Simulation summary

We ran r2SCAN+rVV10 on one HCl molecule on free-standing monolayer h-BN with a ten-atom hole (two fused rings) whose 8 rim atoms each carry one H (the relaxed defect's two sides differ, and one is called the upper, at the transition state for passing through) and found that its shortest distance from the molecule's H to the sheet's H is 1.95 Å, its Cl-H bond length in the molecule is 1.286 Å, its widening of the opening (mean in-plane move of the nearest atoms away from the guest) is 0.09 Å, its largest displacement of an atom of the sheet is 1.30 Å, its deformation energy of the sheet is 0.25 eV and its net spin moment is 0.00 μB.